Calculated properties

Compound & Space group & System & Functional & Remark & Result & experiment \\
\hline
Ruddlesden-Popper Ba2SnO4 & I4/mmm & Au substituting for Sn, 1 in 5 & optB86b-vdW & doubtful: it includes the strain energy of another functional's geometry & energy of substitution 5.88 eV & - \\
CsYMnBr6 & P312 & - & MACE-MPA-0 (machine-learned potential) & - & shear modulus (VRH average) 5.97 GPa; Young's modulus (Voigt–Reuss–Hill average) 15.85 GPa; elastic tensor component C11 32.68 GPa; elastic tensor component C12 18.57 GPa; elastic tensor component C13 9.76 GPa; elastic tensor component C33 14.44 GPa & - \\
HgCuAgSiS4(100) slab & I-4, tetragonal & 5.5 Å film & PBEsol & - & ionization energy 5.84 eV & - \\
scandium niobate & Pnc2, orthorhombic & Ge_Nb center, 1 in 8 & PBEsol & - & energy of substitution 6.02 eV & - \\
Cu3Ir2(10-11) slab & R-3m, rhombohedral & 6.9 Å film & SOGGA & doubtful: it includes the strain energy of another functional's geometry & surface energy σ 2.60 J m-2 & - \\
Co5Si(101) slab & P4/mmm, tetragonal & 9.9 Å film & HSE06 & - & calculated bandgap energy 0.00 eV & - \\
molybdenum diphosphide & Cmc21, orthorhombic & Br_P center (4-fold site), 1 in 24 & OFR2 & - & DOS within ~0.4 eV of EF 0.229 states/eV per atom & - \\
AlGa4In3As8 & Pm, monoclinic & - & HSE06 & - & calculated bandgap energy 0.68 eV & - \\
Zn2CdMgSe4 & Cm, monoclinic & Sb_Se center (next to 1 Cd, 1 Mg and 2 Zn), 1 in 16 & r2SCAN & - & lattice parameter a 13.63 Å; unit-cell parameter b 4.163 Å; lattice constant c 7.267 Å; average distance from the dopant site to its 4 nearest neighbors 2.701 Å; change in average atomic volume 1.648 % & - \\
SrCaY4O8 & F-43m & - & BLYP & - & volume 17.0 A^3/atom & - \\
Ga4Sc2La(100) slab & Immm, orthorhombic & 10.2 Å film & HSE06 & - & DOS within ~0.2 eV of EF 0.539 states/eV per atom & - \\
ScBaNaSi2O7 & P21/m, monoclinic & neutral V_O center (site 4 of 5), 24-atom cell, from the pure elements & WC & doubtful: it includes the strain energy of another functional's geometry & defect formation energy 5.80 eV & - \\
Mo5Ta2(0001) slab & R-3m, rhombohedral & 19.3 Å film & r2SCAN+SOC & doubtful: it includes the strain energy of another functional's geometry & surface energy σ 3.14 J m-2 & - \\
Pd4Nb(100) slab & I4/m, tetragonal & 9.4 Å film & WC & - & DOS within ~0.2 eV of EF 0.677 states/eV per atom & - \\
SnAgNb4C2 & P-6m2, hexagonal & neutral Ag_Sn center, 32-atom cell, from the pure elements & MACE-MPA-0 (machine-learned potential) & - & defect formation energy 0.69 eV & - \\
Sc2AsSe(11-20) slab & R-3m, rhombohedral & 9.5 Å film & HISS & doubtful: it includes the strain energy of another functional's geometry & surface energy σ 1.21 J m-2 & - \\
SnGe3Si & Cm & neutral Ge vacancy (next to 3 Si and 1 Sn), 30-atom cell, from the pure elements & r2SCAN & - & defect formation energy 1.81 eV & - \\
LaIrO4 & P21/c & Ru substituting for Ir, 1 in 4 & HSE06 & doubtful: the cells may be in different spin or electronic states, so their differences needn't come from the stated change & DOS within ~0.4 eV of EF 0.036 states/eV per atom & - \\
Sn4Au3Ba2As & P-4m2, tetragonal & neutral V_Ba center, 30-atom cell, from the pure elements & r2SCAN & doubtful & defect formation energy 3.71 eV & - \\
ZnSnSeTe & P63mc, hexagonal & two-dimensional crystal, 1 layer & r2SCAN+rVV10 & - & cleaving energy 0.32 J m-2 & - \\
Y3AsS2(11-20) slab & P-3m1, trigonal & 9.8 Å film & HSE12 & doubtful: it includes the strain energy of another functional's geometry & surface energy σ 1.22 J m-2 & - \\
niobium digermanide & P6422, hexagonal & neutral V_Ge center, 27-atom cell & r2SCAN & - & average outward breathing displacement of the defect's nearest neighbours -0.024 Å; max. displacement of host atoms 0.164 Å & - \\
rutile-type zirconia & - & neutral O_i center, 24-atom cell & r2SCAN & - & calculated largest gap near EF 4.154 eV; calculated ε(lowest unoccupied) − ε(highest occupied) 4.154 eV & ZrO2 (phase not stated): band gap 5.8 eV (gate oxide) \\
MoGaO4F & P4/nmm, tetragonal & - & r2SCAN & - & mh* (harmonic average over directions) 2.313 m_e & - \\